First-principles data

Formula & Symmetry & Method & Formation energy per atom [eV per atom] \\
\hline
Th & Fm-3m & r2SCAN+D4 & 0.00 \\